DFT results

compound	space group	system	functional	remark	result	lab value
CuNiIr	I4mm, #107	at 7.5 GPa	LDA	-	V/N 11.4 A^3/atom	-
RbCl2	C2/m, #12	-	r²SCAN	-	V/N 35.9 A^3/atom	-
B2 NiAl	Pm-3m	-	WC	-	electronic DOS in a window of about ±0.4 eV centered on the Fermi energy 0.444 states/eV per atom	-
ordered Ag2Te0.5Se0.5	P21, #4	-	PET-OMAD-S+D3(BJ) (machine-learned potential)	doubtful: it relaxed to a cell whose proportions differ from the given one's by over 8%	speed of sound (shear waves, polycrystal) 1.417 km s⁻¹; Debye temperature from elastic constants 178.0 K	-
In2Al2PBi3	P3m1, #156	on the lattice of In2Al2PSb3	r²SCAN	-	mean nearest-neighbor separation 2.603 angstrom; average of the 4 shortest interatomic distances from the Bi site 2.737 angstrom	-
CsKZrF6	P312	-3% biaxial strain in the (10-10) plane	HSEsol	-	calculated electronic band gap 8.92 eV	-
PbCs2ClI3Br2	Fmm2, #42	-	HSE06	-	calculated electronic band gap 0.61 eV	-
LiNbO3-type SnZnO3	-	-	evGW@r2SCAN	-	calculated electronic band gap 3.87 eV	band gap = 3.4 eV
Al3P2As	C222, #21	at 4.5 GPa	PET-OMat-S (machine-learned potential)	-	V/N 20.6 A^3/atom	-
AuPtCoMn	Pmmm, #47	-	GGA-PBEsol	not the ground state	V/N 13.9 A^3/atom	-
NaYSeTe	R3m	-	r²SCAN	-	lattice parameter a 4.268 angstrom; c 21.69 angstrom; mass density 4.636 g/cc; mean nearest-neighbor separation 2.986 angstrom	-
B1 MgSe	-	+4.5% biaxial strain in the (110) plane	PET-OMAD-S+D3(BJ) (machine-learned potential)	-	strain energy 32.62 meV/atom; average in-plane stress (tensile positive) 5.574 GPa	-
ZnHg3CdS5	R3m, #160	-	MACE-MPA-0 (machine-learned potential)	-	formation energy -0.35 eV per atom	-
Sc2InN3	Pmmm	-	LDA	doubtful: it includes the strain energy of another functional's geometry	formation energy -1.56 eV per atom	-
GdSiO	C2/m	-1% uniaxial strain along [11-20]	GGA-PBEsol	-	Γ-point frequency of the computational cell's topmost phonon branch 492.2 cm^-1; maximum site-projected spin moment 6.797 μB; strain energy 0.892 meV/atom; axial stress under uniaxial loading (tensile positive) -1.649 GPa	-
Al2Te3	P3m1	-	LDA+SOC	-	calculated electronic band gap 0.38 eV	Al2Te3 (phase not stated): band gap = 2.5 eV
ZnCuY2	P4/mmm, #123	-	r²SCAN	-	electronic DOS in a window of about ±0.2 eV centered on the Fermi energy 0.706 states/eV per atom; average Fermi velocity 4.140 10⁵ m/s	-
α-GeTe	-	+0.5% biaxial strain in the (0001) plane	GGA-PBEsol	-	lowest q = 0 optical phonon frequency ν_opt (minus sign if imaginary) 69.38 cm^-1; phonon thermal conductivity along the c-axis at 300 K 3.344 W/(m·K)	unstrained GeTe (R3m): thermal conductivity = 2.04 W/(m K) (lattice part)
ZnSr2BaSi2O8	P-3m1, #164	-2.25% biaxial strain in the (11-20) plane, other dimensions held	r²SCAN	-	static dielectric constant κ 15.6	-
MnTe2	P-3m1, #164	-	r2SCAN+rVV10	-	lowest q = 0 optical phonon frequency ν_opt (minus sign if imaginary) 83.07 cm^-1	-
SnTiTe4	P3m1, #156	on the lattice of ZrSnTe4	r2SCAN+D3(BJ)	without LO-TO splitting	maximum zone-center phonon frequency (no LO-TO splitting) 217 cm^-1	-
HgNa3F6	R3, #146	at 12 GPa	GGA-PBEsol	-	V/N 11.8 A^3/atom	-
RbCd4P2Sb	R-3m	on the lattice of RbCd4P2As	r²SCAN	-	mean nearest-neighbor separation 2.713 angstrom; average of the 6 shortest interatomic distances from the Sb site 2.880 angstrom	-
CdMg2BeTe4	Cm, #8	-	r²SCAN	-	V/N 31.1 A^3/atom	-
YAg2NaCl6	R-3, #148	-	r²SCAN	-	mass density 3.449 g/cc; mean nearest-neighbor separation 2.669 angstrom; lattice parameter a 6.826 angstrom; c 19.35 angstrom; average of the 6 shortest interatomic distances from the Na site 2.798 angstrom	-
ZnAgCuGeS4	I-4, #82	+2.25% shear strain between [110] and [001]	PET-OMAD-S (machine-learned potential)	-	strain energy 1.174 meV/atom; shearing stress (τ) 0.849 GPa	-
GeS2	P3121, #152	-1.5% biaxial strain in the (0001) plane	HSE06	-	calculated electronic band gap 3.01 eV	unstrained GeS2 (amorphous): optical gap = 3.07 eV (298 K, Tauc gap)
Zn2AlFe9	P-3m1, #164	-	GGA-PBEsol	-	V/N 11.5 A^3/atom	-
PtLaSb	P63mc, #186	-	HSE06	-	calculated electronic band gap 0.00 eV	-
GaMnSi	I4/mmm, #139	-	GGA-PBEsol	-	incompressibility 151 GPa	-
Ni2Ir3La	P6/mmm, #191	-	GGA-PBEsol	-	formation energy -0.39 eV per atom	-
InCuPtMg	F-43m, #216	-	GGA-PBEsol	without LO-TO splitting	maximum zone-center phonon frequency (no LO-TO splitting) 258 cm^-1	-